According to optB88-vdW//rev-vdW-DF2, the reaction Al3Sc(s) + AlCl3(g) → ScCl3(s) + 4 Al(s) (remark: this method missed its lab check, putting depositions too far uphill) has a ΔE<sub>rxn</sub> (electronic) of -1.89 eV, a Gibbs reaction energy at 200 °C, all gases at 1 bar each of -1.06 eV, a Gibbs reaction energy at 300 °C, all gases at 1 bar each of -0.90 eV and a Gibbs reaction energy at 400 °C, all gases at 1 bar each of -0.74 eV.

According to r2SCAN+rVV10, a slab model of the orthorhombic Pbcn ZrO<sub>2</sub> (001) surface (free-standing, 6 cation layers) (indexed on a 5.0 × 5.6 × 5.2 Å cell, with 1 H2O taken up on each face per 28 Å² cell) (remark: not checked against measurements; the Pbcn crystal isn't quite a minimum; it may have no barrier to the lower form; only metastable) has a Δd_1,2/d<sub>bulk</sub> (cation layers counted from the surface, average of both surfaces) of -1.7 %, a Δd_2,3/d<sub>bulk</sub> (cation layers counted from the surface, average of both surfaces) of 3.7 % and a Δd_3,4/d<sub>bulk</sub> (cation layers counted from the surface, average of both surfaces) of -6.1 %.

At the harmonic transition-state theory on r2SCAN+rVV10//rev-vdW-DF2 level, the reaction Ru(hfac)* + O* → Ru(CF3C(O)CC(CF3)O)* + OH* on Ru(0001) (hfac: hexafluoroacetylacetonate) (remark: the same calculation in rev-vdW-DF2 missed its lab check on barriers; the barrier may be far too high, as the path may not begin at the reactant's lowest pose) shows a log10 of the forward reaction rate per site in s⁻¹ at unit coverages and 200 °C of -3.7, a log10 of the forward reaction rate per site in s⁻¹ at unit coverages and 300 °C of -0.7, a log10 of the forward reaction rate per site in s⁻¹ at unit coverages and 400 °C of 1.4 and a log10 of the reverse rate constant in s⁻¹ at 300 °C, per site at unit coverages of 3.7.

According to r2SCAN meta-GGA, an O atom (bonded to 3 In and 1 Zn; 3.94 Å from the defect) at interstitial H (charge +1; as a hydroxyl; nearest metals Zn at 2.4 Å, Zn at 2.4 Å, Zn at 2.6 Å, Zn at 2.7 Å and Zn at 2.7 Å) in amorphous In-Zn-O with In:Zn = 1:5 (remark: not checked against measurements; a learned potential made the glass; without the cell's charged background, about 0.2 eV higher per unit of positive charge; with the core hole its sign may differ) has an initial-state ΔBE(O 1s) vs. the O mean in the defect-free film of 0.04 eV and a defect-induced initial-state shift in the O 1s binding energy of the same atom of 0.04 eV.

At the r2SCAN+rVV10//rev-vdW-DF2 level, the reaction Ir(acac)3* → Ir(CH3C(O)CC(CH3)O)(acac)2* + H* on Ir(111) precovered with 15.5 Si per nm² (1.61 nm² cell, acac: acetylacetonate) (remark: the same calculation in rev-vdW-DF2 missed its lab check on clean surfaces' barriers) shows an activation energy (E<sub>a</sub>) relative to the adsorbed reactant state of 0.08 eV and a TS energy vs. gas-phase reactant of -0.71 eV.

At the r2SCAN+rVV10 level, a surface O atom (bonded to Ga, Zn and In, and to Al of the adsorbate; 1.7 Å below the adsorbate-free surface's top heavy atom) beside intact adsorbed AlCl3 on clean a-InGaZnO<sub>4</sub> slab (coverage 0.86 per nm²) (remark: one small patch, and a learned potential made the glass) shows a r(O-Ga) of 1.92 Å, a r(O-Zn) of 2.05 Å, a r(O-In) of 2.36 Å and a length of the O-Al bond to the adsorbed species of 1.85 Å.

According to CCSD(T)//ωB97X-D3(BJ), gas-phase CF<sub>2</sub>Br<sub>2</sub> fragmenting into CFBr<sub>2</sub> and atomic fluorine (remark: not checked against measurements) has a bond cleavage energy at 0 K of 4.83 eV.

At the rev-vdW-DF2 level, the decomposition of surface-bound CH<sub>3</sub>C(CH<sub>3</sub>)O to surface-bound CH<sub>3</sub>C(CH<sub>2</sub>)O and hydrogen adatom on Mo(110) shows a r(C···H) of the scissile bond in the transition structure of 1.50 Å, a magnitude of the imaginary frequency at the transition state in the rigid-slab approximation of 927 1/cm, a transition-state net Bader charge of the adsorbate of -1.03 e and a zero-point energy contribution to the forward activation barrier of -0.13 eV.

According to HSE06 on r2SCAN geometries, an O atom (bonded to 3 Ga; 3.17 Å from the defect) at interstitial H (charge +1; as a hydroxyl; nearest metals Ga at 2.4 Å, Ga at 2.6 Å, Ga at 2.6 Å, Ga at 3.1 Å and Ga at 3.4 Å) in amorphous Ga2O3 (remark: such values missed their lab check; a learned potential made the glass; includes a lasting rearrangement of the glass) has a nuclear quadrupole coupling constant C_Q of ¹⁷O of 5.26 MHz.

According to RPBE-D3//r2SCAN+rVV10, atomic F on clean non-crystalline HfO<sub>2</sub> (coverage 0.84 per nm²) (remark: not checked against measurements; one small patch, and a learned potential made the glass) has an adsorption energy E<sub>ads</sub> (negative = exothermic) of -3.04 eV and an E<sub>ads</sub> (vs. ½ F<sub>2</sub>) of -2.06 eV.

At the HSE06 hybrid DFT level, interstitial O in amorphous In-Ga oxide (In:Ga = 1:2) (at a site where it rests at charge 0 as a peroxide ion, with O bonded to Ga at 1.95 Å, In at 2.36 Å, and O bonded to Ga at 1.91 Å, In at 2.17 Å, Fermi level at the conduction band minimum, against ½O2) (remark: a learned potential made the glass; not checked against measurements, and a related check on crystals missed; one site in one model; includes a lasting rearrangement of the glass) shows a defect formation energy, q = -2 of -1.38 eV.

At the r2SCAN+rVV10 level, the band of the Ge-Cl stretch of Cl bonded to Ge (mixed with the motion of the slab's own bonds; one mode per cell) at the reacting site after the step SiH2Cl2(g) → SiH2Cl* + Cl* (at two bonded surface atoms (bare Ge and bare Ge)) on otherwise H-covered Si(110) (1.3 nm² cell) (remark: not checked against measurements; this method's intensities are noisy on Si and Ge, and weak ones by twofold or more; the product may have lower forms; less sure, as it couples to atoms that were held) shows an absolute IR intensity A per cell (E-field perpendicular to the surface) of 5.6 km/mol.

According to r2SCAN-D4//ωB97X-D3(BJ), the gas-phase electron-impact dissociative ionization e + PtI<sub>3</sub> → PtI<sub>2</sub>⁺ + I + 2e (remark: not checked against measurements; includes a large, rough spin-orbit shift) has a minimum energy thermochemically required for the reaction at 0 K of 10.74 eV.

According to ωB97M-V//r2SCAN+rVV10, NF<sub>3</sub>(ads) on dehydrated amorphous SiO<sub>2</sub>, 1.4 free OH per 100 Å², strained Si exposed (coverage 0.69 per nm², reacted: split into NOF (with O from the surface, unbound) and 2 × F (on Si), 2 F-N bonds opened) (remark: the same calculation in r2SCAN+rVV10 missed its lab check; one small patch, and a learned potential made the glass; the surface is metastable, as it has a lower form; other products may be lower) has a reaction energy for chemisorption from the gas, with reaction at the surface (negative = exothermic) of -5.33 eV.

According to scalar-relativistic r2SCAN, an isolated pair of neutral Ca and Ir atoms (lowest electronic state found) has a ΔE from the lowest to the next-lowest electronic configuration found at R = 0.3 Å of 0.17 eV, a ΔE from the lowest to the next-lowest electronic configuration found at R = 0.35 Å of 0.51 eV, a ΔE from the lowest to the next-lowest electronic configuration found at R = 0.4 Å of 0.60 eV, a ΔE from the lowest to the next-lowest electronic configuration found at R = 0.45 Å of 0.84 eV, a ΔE from the lowest to the next-lowest electronic configuration found at R = 0.5 Å of 0.50 eV and a ΔE from the lowest to the next-lowest electronic configuration found at R = 0.6 Å of 0.43 eV.

According to PBEsol ΔSCF on r2SCAN+rVV10 geometries, a Cl atom (bonded to Si, and to Al of the surface) of intact adsorbed SiCl4 on clean α-Al<sub>2</sub>O<sub>3</sub>(0001) slab (coverage 0.73 per nm²) (remark: its lab check passed, but had no case like this; at best metastable, as a reacted form is lower) has a Cl 2p3/2 binding energy (referenced to the vacuum level of the adsorbate-free surface, calibrated to one measured line) of 206.68 eV.